Calculated properties

With r²SCAN, we obtain for an O atom (bonded to 2 Ga and 2 Zn; 3.60 Å from the defect) at an O vacancy (charge 0; the missing O was bonded to 1 In and 3 Ga; nearest metals Ga at 1.4 Å, Ga at 1.5 Å, Ga at 2.4 Å, In at 2.4 Å and Ga at 3.2 Å) in amorphous indium gallium zinc oxide with an atomic ratio of In:Ga:Zn = 1:3:2 (remark: not checked against measurements; a learned potential made the glass; with the core hole its sign may differ) an O 1s binding energy shift without final-state effects, relative to the O average in the defect-free film of 0.71 eV and a ΔEB(O 1s, initial state) with respect to the same site in the defect-free cell of -0.07 eV.

With r²SCAN, we obtain for an O atom (bonded to 1 Ga and 2 Zn; 2.66 Å from the defect) at interstitial H (charge -1; as H on metal; nearest metals Zn at 1.6 Å, Zn at 1.7 Å, In at 3.2 Å, In at 3.4 Å and Zn at 3.4 Å) in low-density a-InGaZnO4 model with ρ = 5.53 g·cm⁻³ (remark: not checked against measurements; a learned potential made the glass; usually not the lowest form at this charge; without the cell's charged background, about 0.2 eV higher per unit of positive charge; with the core hole its sign may differ) an O 1s binding energy shift without final-state effects, relative to the O average in the defect-free film of -0.59 eV and a ΔEB(O 1s, initial state) with respect to the same site in the defect-free cell of -0.23 eV.

Calculations on an O atom (bonded to 2 Ga and 1 Zn; 3.16 Å from the defect) at an O vacancy holding two H (charge +2; as one H on metal and a hydroxyl; the missing O was bonded to 3 Ga; nearest metals Ga at 1.6 Å, Ga at 2.0 Å, Ga at 2.7 Å, Ga at 3.4 Å and Ga at 3.4 Å) in amorphous Ga-Zn oxide (Ga:Zn = 2:1) with r²SCAN (remark: not checked against measurements; a learned potential made the glass; includes a lasting rearrangement of the glass; without the cell's charged background, about 0.2 eV higher per unit of positive charge; with the core hole its sign may differ) yield an O 1s binding energy shift without final-state effects, relative to the O average in the defect-free film of -0.16 eV and a ΔEB(O 1s, initial state) with respect to the same site in the defect-free cell of -0.33 eV.

Calculations on an O atom (bonded to 1 In and 2 Ga; 3.88 Å from the defect) at interstitial H (charge +1; as a hydroxyl; nearest metals Ga at 2.5 Å, Ga at 2.6 Å, In at 2.7 Å, Ga at 2.7 Å and In at 2.9 Å) in amorphous In-Ga oxide (In:Ga = 1:2) with r²SCAN (remark: not checked against measurements; a learned potential made the glass; includes a lasting rearrangement of the glass; without the cell's charged background, about 0.2 eV higher per unit of positive charge; with the core hole its sign may differ) yield an O 1s binding energy shift without final-state effects, relative to the O average in the defect-free film of 0.32 eV and a ΔEB(O 1s, initial state) with respect to the same site in the defect-free cell of 0.12 eV.

Calculations on an O atom (bonded to 1 In, 1 Ga and 2 Zn; 3.78 Å from the defect) at interstitial H (charge -1; as a hydroxyl; nearest metals Ga at 2.4 Å, Zn at 2.6 Å, In at 2.8 Å, In at 2.9 Å and Ga at 3.2 Å) in amorphous indium gallium zinc oxide with an atomic ratio of In:Ga:Zn = 1:4:1 with r²SCAN (remark: not checked against measurements; a learned potential made the glass; metals trap two of the electrons, and in HSE06 such forms are almost never as stable as charge +1; without the cell's charged background, about 0.2 eV higher per unit of positive charge; with the core hole its sign may differ) yield an O 1s binding energy shift without final-state effects, relative to the O average in the defect-free film of 0.45 eV and a ΔEB(O 1s, initial state) with respect to the same site in the defect-free cell of 0.10 eV.

Calculations on an O atom (neighbours In at 2.09 Å (which has 5 O), In at 2.13 Å (4 O), Zn at 2.17 Å (4 O), In at 2.39 Å (5 O); 1.39 Å from the defect) at an O vacancy (charge +2; the missing O was bonded to 4 In; nearest metals In at 2.1 Å, In at 2.4 Å, In at 2.6 Å, In at 2.6 Å and Zn at 3.4 Å) in amorphous In-Ga-Zn oxide (In:Ga:Zn = 10:1:1) with r²SCAN (remark: not checked against measurements; a learned potential made the glass; without the cell's charged background, about 0.2 eV higher per unit of positive charge; with the core hole its sign may differ) yield an O 1s binding energy shift without final-state effects, relative to the O average in the defect-free film of 1.26 eV and a ΔEB(O 1s, initial state) with respect to the same site in the defect-free cell of 1.08 eV.

Calculations on an O atom (bonded to 3 In; to 4 In without the defect; 3.04 Å from the defect) at an O vacancy holding one H (charge -1; as H on metal; the missing O was bonded to 3 In and 1 Zn; nearest metals Ga at 1.6 Å, In at 1.7 Å, In at 2.4 Å, Zn at 3.0 Å and In at 3.6 Å) in amorphous indium gallium zinc oxide with an atomic ratio of In:Ga:Zn = 2:1:1 with r²SCAN (remark: not checked against measurements; a learned potential made the glass; metals trap two of the electrons, and in HSE06 such forms are almost never as stable as charge +1; without the cell's charged background, about 0.2 eV higher per unit of positive charge; with the core hole its sign may differ) yield an O 1s binding energy shift without final-state effects, relative to the O average in the defect-free film of -0.24 eV and a ΔEB(O 1s, initial state) with respect to the same site in the defect-free cell of -0.11 eV.

Calculations on an O atom (bonded to 1 In, 2 Ga and 1 Zn; 2.80 Å from the defect) at interstitial H (charge -1; as H on metal; nearest metals Ga at 1.6 Å, Zn at 2.1 Å, Ga at 2.7 Å, Ga at 3.1 Å and Ga at 3.2 Å) in amorphous In-Ga-Zn oxide (In:Ga:Zn = 1:2:1) with r²SCAN (remark: not checked against measurements; a learned potential made the glass; usually not the lowest form at this charge; includes a lasting rearrangement of the glass; without the cell's charged background, about 0.2 eV higher per unit of positive charge; with the core hole its sign may differ) yield an O 1s binding energy shift without final-state effects, relative to the O average in the defect-free film of 0.02 eV and a ΔEB(O 1s, initial state) with respect to the same site in the defect-free cell of -0.13 eV.

Calculations on an O atom (bonded to 4 In; 3.79 Å from the defect) at an O vacancy holding one H (charge +1; as H on metal; the missing O was bonded to 4 In; nearest metals In at 1.8 Å, In at 2.6 Å, In at 2.6 Å, In at 3.6 Å and In at 3.6 Å) in a-In2O3 with r²SCAN (remark: not checked against measurements; a learned potential made the glass; includes a lasting rearrangement of the glass; without the cell's charged background, about 0.2 eV higher per unit of positive charge; with the core hole its sign may differ) yield an O 1s binding energy shift without final-state effects, relative to the O average in the defect-free film of 0.05 eV and a ΔEB(O 1s, initial state) with respect to the same site in the defect-free cell of -0.02 eV.

With r²SCAN, we obtain for an O atom (bonded to 3 In and 1 Zn; 3.55 Å from the defect) at interstitial H (charge -1; as a hydroxyl; nearest metals Zn at 2.5 Å, Ga at 2.9 Å, In at 2.9 Å, Ga at 2.9 Å and In at 3.0 Å) in amorphous In-Ga-Zn oxide (In:Ga:Zn = 3:1:2) (remark: not checked against measurements; a learned potential made the glass; it may ionize in a larger cell; metals trap two of the electrons, and in HSE06 such forms are almost never as stable as charge +1; without the cell's charged background, about 0.2 eV higher per unit of positive charge; with the core hole its sign may differ) an O 1s binding energy shift without final-state effects, relative to the O average in the defect-free film of 0.16 eV and a ΔEB(O 1s, initial state) with respect to the same site in the defect-free cell of 0.05 eV.

With r²SCAN, we obtain for an O atom (bonded to 1 In and 2 Ga; 3.57 Å from the defect) at interstitial H (charge -1; as H on metal; nearest metals Ga at 1.7 Å, In at 2.0 Å, Ga at 2.7 Å, In at 3.3 Å and In at 3.3 Å) in amorphous In-Ga oxide (In:Ga = 1:1) (remark: not checked against measurements; a learned potential made the glass; usually not the lowest form at this charge; without the cell's charged background, about 0.2 eV higher per unit of positive charge; with the core hole its sign may differ) an O 1s binding energy shift without final-state effects, relative to the O average in the defect-free film of -0.01 eV and a ΔEB(O 1s, initial state) with respect to the same site in the defect-free cell of -0.07 eV.

With r²SCAN, we obtain for an O atom (bonded to 3 In; 2.98 Å from the defect) at an O vacancy holding one H (charge -1; as H on metal; the missing O was bonded to 2 In and 1 Ga; nearest metals In at 1.8 Å, In at 2.2 Å, Ga at 2.9 Å, Ga at 3.2 Å and Ga at 3.2 Å) in amorphous In-Ga oxide (In:Ga = 2:1) (remark: not checked against measurements; a learned potential made the glass; it may ionize in a larger cell; metals trap two of the electrons, and in HSE06 such forms are almost never as stable as charge +1; without the cell's charged background, about 0.2 eV higher per unit of positive charge; with the core hole its sign may differ) an O 1s binding energy shift without final-state effects, relative to the O average in the defect-free film of -0.46 eV and a ΔEB(O 1s, initial state) with respect to the same site in the defect-free cell of 0.14 eV.

With r²SCAN, we obtain for an O atom (bonded to 2 In and 2 Ga; to 2 In and 1 Ga without the defect; 3.21 Å from the defect) at an O vacancy (charge 0; the missing O was bonded to 2 In and 1 Ga; nearest metals Ga at 1.6 Å, In at 1.8 Å, In at 1.9 Å, In at 3.1 Å and Ga at 3.3 Å) in amorphous In-Ga-Zn oxide (In:Ga:Zn = 4:2:3) (remark: not checked against measurements; a learned potential made the glass; with the core hole its sign may differ) an O 1s binding energy shift without final-state effects, relative to the O average in the defect-free film of 0.37 eV and a ΔEB(O 1s, initial state) with respect to the same site in the defect-free cell of 0.07 eV.

Calculations on an O atom (bonded to 3 In; 3.05 Å from the defect) at an O vacancy (charge +2; the missing O was bonded to 4 In; nearest metals In at 2.3 Å, In at 2.4 Å, In at 2.5 Å, In at 2.6 Å and In at 3.6 Å) in amorphous indium gallium zinc oxide with an atomic ratio of In:Ga:Zn = 3:1:1 with r²SCAN (remark: not checked against measurements; a learned potential made the glass; without the cell's charged background, about 0.2 eV higher per unit of positive charge; with the core hole its sign may differ) yield an O 1s binding energy shift without final-state effects, relative to the O average in the defect-free film of 0.15 eV and a ΔEB(O 1s, initial state) with respect to the same site in the defect-free cell of 0.27 eV.

Calculations on an O atom (bonded to 1 Ga and 2 Zn; 1.91 Å from the defect) at interstitial H (charge -1; as a hydroxyl; nearest metals Zn at 2.3 Å, In at 2.5 Å, In at 2.8 Å, Zn at 2.8 Å and Ga at 3.1 Å) in amorphous indium gallium zinc oxide with an atomic ratio of In:Ga:Zn = 1:1:2 with r²SCAN (remark: not checked against measurements; a learned potential made the glass; it may ionize in a larger cell; metals trap two of the electrons, and in HSE06 such forms are almost never as stable as charge +1; includes a lasting rearrangement of the glass; without the cell's charged background, about 0.2 eV higher per unit of positive charge; with the core hole its sign may differ) yield an O 1s binding energy shift without final-state effects, relative to the O average in the defect-free film of 0.03 eV and a ΔEB(O 1s, initial state) with respect to the same site in the defect-free cell of 0.40 eV.

Calculations on an O atom (bonded to 4 In; 3.07 Å from the defect) at an O vacancy (charge +2; the missing O was bonded to 2 In and 1 Zn; nearest metals In at 1.9 Å, Zn at 2.0 Å, In at 2.2 Å, In at 3.0 Å and In at 3.2 Å) in amorphous In-Zn oxide (In:Zn = 5:1) with r²SCAN (remark: not checked against measurements; a learned potential made the glass; the structure isn't a minimum in HSE06; without the cell's charged background, about 0.2 eV higher per unit of positive charge; with the core hole its sign may differ) yield an O 1s binding energy shift without final-state effects, relative to the O average in the defect-free film of 0.14 eV and a ΔEB(O 1s, initial state) with respect to the same site in the defect-free cell of -0.09 eV.

Calculations on an O atom (bonded to 3 Ga; 3.06 Å from the defect) at interstitial H (charge -1; as a hydroxyl; nearest metals Ga at 2.4 Å, Ga at 2.6 Å, Ga at 2.7 Å, Ga at 2.8 Å and Ga at 2.9 Å) in a-Ga2O3 with r²SCAN (remark: not checked against measurements; a learned potential made the glass; metals trap two of the electrons, and in HSE06 such forms are almost never as stable as charge +1; includes a lasting rearrangement of the glass; without the cell's charged background, about 0.2 eV higher per unit of positive charge; with the core hole its sign may differ) yield an O 1s binding energy shift without final-state effects, relative to the O average in the defect-free film of 0.58 eV and a ΔEB(O 1s, initial state) with respect to the same site in the defect-free cell of 0.74 eV.

With r²SCAN, we obtain for an O atom (bonded to 3 Ga; 3.36 Å from the defect) at interstitial H (charge +1; as a hydroxyl; nearest metals Ga at 2.4 Å, Ga at 2.6 Å, In at 2.7 Å, Ga at 2.9 Å and Ga at 3.6 Å) in a-InGaO (In:Ga = 1:5) (remark: not checked against measurements; a learned potential made the glass; without the cell's charged background, about 0.2 eV higher per unit of positive charge; with the core hole its sign may differ) an O 1s binding energy shift without final-state effects, relative to the O average in the defect-free film of -0.17 eV and a ΔEB(O 1s, initial state) with respect to the same site in the defect-free cell of 0.05 eV.

With r²SCAN, we obtain for an O atom (bonded to 2 In and 2 Zn; 2.83 Å from the defect) at an O vacancy holding one H (charge +1; as H on metal; the missing O was bonded to 1 In and 3 Zn; nearest metals Zn at 1.9 Å, Zn at 1.9 Å, Zn at 1.9 Å, In at 2.4 Å and Zn at 3.4 Å) in amorphous In-Ga-Zn oxide (In:Ga:Zn = 1:1:4) (remark: not checked against measurements; a learned potential made the glass; without the cell's charged background, about 0.2 eV higher per unit of positive charge; with the core hole its sign may differ) an O 1s binding energy shift without final-state effects, relative to the O average in the defect-free film of -0.03 eV and a ΔEB(O 1s, initial state) with respect to the same site in the defect-free cell of 0.19 eV.

With r²SCAN, we obtain for an O atom (bonded to 1 In and 4 Zn; 2.92 Å from the defect) at an O vacancy holding two H (charge 0; as two H on metals; the missing O was bonded to 1 In and 3 Zn; nearest metals Zn at 2.1 Å, Zn at 2.1 Å, Zn at 2.3 Å, In at 2.3 Å and Zn at 3.2 Å) in a-InZnO (In:Zn = 1:3) (remark: not checked against measurements; a learned potential made the glass; with the core hole its sign may differ) an O 1s binding energy shift without final-state effects, relative to the O average in the defect-free film of 0.43 eV and a ΔEB(O 1s, initial state) with respect to the same site in the defect-free cell of 0.10 eV.

Calculations on an O atom (bonded to 2 Ga and 1 Zn; 3.62 Å from the defect) at interstitial H (charge +1; as a hydroxyl; nearest metals Ga at 2.4 Å, In at 2.4 Å, In at 2.7 Å, Zn at 2.8 Å and Zn at 3.0 Å) in amorphous indium gallium zinc oxide with an atomic ratio of In:Ga:Zn = 2:1:2 with r²SCAN (remark: not checked against measurements; a learned potential made the glass; without the cell's charged background, about 0.2 eV higher per unit of positive charge; with the core hole its sign may differ) yield an O 1s binding energy shift without final-state effects, relative to the O average in the defect-free film of 0.16 eV and a ΔEB(O 1s, initial state) with respect to the same site in the defect-free cell of -0.02 eV.

With r²SCAN, we obtain for an O atom (bonded to 1 Ga and 3 Zn; 2.29 Å from the defect) at interstitial H (charge -1; as a hydroxyl; nearest metals Zn at 2.4 Å, Ga at 2.5 Å, Zn at 2.5 Å, Zn at 2.5 Å and Ga at 3.0 Å) in a-GaZnO (Ga:Zn = 1:2) (remark: not checked against measurements; a learned potential made the glass; metals trap two of the electrons, and in HSE06 such forms are almost never as stable as charge +1; without the cell's charged background, about 0.2 eV higher per unit of positive charge; with the core hole its sign may differ) an O 1s binding energy shift without final-state effects, relative to the O average in the defect-free film of -0.37 eV and a ΔEB(O 1s, initial state) with respect to the same site in the defect-free cell of -0.29 eV.

With r²SCAN, we obtain for an O atom (bonded to 1 Ga and 3 Zn; 3.06 Å from the defect) at interstitial H (charge -1; as H on metal; nearest metals Zn at 1.6 Å, Zn at 1.6 Å, In at 2.7 Å, Zn at 3.1 Å and Zn at 3.2 Å) in amorphous indium gallium zinc oxide with an atomic ratio of In:Ga:Zn = 1:3:6 (remark: not checked against measurements; a learned potential made the glass; usually not the lowest form at this charge; includes a lasting rearrangement of the glass; without the cell's charged background, about 0.2 eV higher per unit of positive charge; with the core hole its sign may differ) an O 1s binding energy shift without final-state effects, relative to the O average in the defect-free film of 0.21 eV and a ΔEB(O 1s, initial state) with respect to the same site in the defect-free cell of 0.12 eV.

Calculations on an O atom (bonded to 2 In and 2 Zn; 2.86 Å from the defect) at interstitial H (charge -1; as a hydroxyl; nearest metals In at 2.2 Å, Zn at 2.4 Å, Zn at 2.5 Å, In at 2.5 Å and In at 2.9 Å) in amorphous indium gallium zinc oxide with an atomic ratio of In:Ga:Zn = 5:1:6 with r²SCAN (remark: not checked against measurements; a learned potential made the glass; metals trap two of the electrons, and in HSE06 such forms are almost never as stable as charge +1; includes a lasting rearrangement of the glass; without the cell's charged background, about 0.2 eV higher per unit of positive charge; with the core hole its sign may differ) yield an O 1s binding energy shift without final-state effects, relative to the O average in the defect-free film of -0.20 eV and a ΔEB(O 1s, initial state) with respect to the same site in the defect-free cell of 0.16 eV.